With r²SCAN+rVV10, we obtain for Y₃H₂ (space group P3̄m1) a G-modulus of 32 GPa and a Young's modulus of 79 GPa.
With r²SCAN+rVV10, we obtain for CaSn₄Te₅ (space group I4/mmm) a G-modulus of 28 GPa and a Young's modulus of 70 GPa.
With r2SCAN meta-GGA, we obtain for LiMn₂Ni₉ (space group P4/mmm) a G-modulus of 85 GPa and a Young's modulus of 219 GPa.
With GGA-PBEsol, we obtain for Sc₁₁Ge₁₀ (space group I4/mmm) a G-modulus of 57 GPa and a Young's modulus of 141 GPa.
Calculations on RhGeTe₄ (space group P2/m) with r²SCAN+rVV10 yield a G-modulus of 31 GPa and a Young's modulus of 79 GPa.
With r²SCAN+rVV10, we obtain for PdTeSe (space group P3m1) a G-modulus of 25 GPa and a Young's modulus of 66 GPa.
With r²SCAN+U+rVV10, we obtain for AgRhO₂ (space group P6₃/mmc) a G-modulus of 37 GPa and a Young's modulus of 105 GPa.
With r2SCAN meta-GGA, we obtain for Li2Ni3AlO6 (space group C2) a G-modulus of 99 GPa and a Young's modulus of 248 GPa.
With r²SCAN+rVV10, we obtain for NaAgF4 (space group I4/mcm) a G-modulus of 25 GPa and a Young's modulus of 64 GPa.
With r2SCAN meta-GGA, we obtain for In₈Rh(PF₆)₇F₆ (space group P1) a G-modulus of 4 GPa and a Young's modulus of 11 GPa.
Calculations on Sr₃Rh₄Sn₄ (space group I4̄3m) with r2SCAN meta-GGA yield a G-modulus of 32 GPa and a Young's modulus of 86 GPa.
Calculations on ZrGeTe (space group P4/nmm) with r²SCAN+rVV10 yield a G-modulus of 42 GPa and a Young's modulus of 99 GPa.
With r2SCAN meta-GGA, we obtain for Ti₆C (space group P3̄1m) a G-modulus of 77 GPa and a Young's modulus of 193 GPa.
With r²SCAN+U, we obtain for Bi₂₅FeO₃₉ (space group P1) a G-modulus of 31 GPa and a Young's modulus of 77 GPa.
With r2SCAN meta-GGA, we obtain for Hf₃SnO₈ (space group P2) a G-modulus of 82 GPa and a Young's modulus of 216 GPa.
With r2SCAN meta-GGA, we obtain for Mg₃WO₆ (space group R3) a G-modulus of 85 GPa and a Young's modulus of 216 GPa.